At the HISS level, a neutral La vacancy in Ca2La3Sn3 (P63/mcm) (32-atom cell) shows a DOS within ~0.4 eV of E_F of 0.271 states/eV per atom.
According to DFT-PBEsol, vanadium incorporated on the Ti sublattice in intermetallic TiAl₂ (P6₃/mmc, #194) (substitution level 1/12) has a DOS within ~0.4 eV of E_F of 0.508 states/eV per atom.
At the r2SCAN+SOC level, Re substituting for Si in Y5Si3 (P63/mcm) (1 in 12) shows a DOS within ~0.4 eV of E_F of 0.581 states/eV per atom.
According to BLYP, SrAuBi (F-43m) has a DOS within ~0.4 eV of E_F of 0.200 states/eV per atom.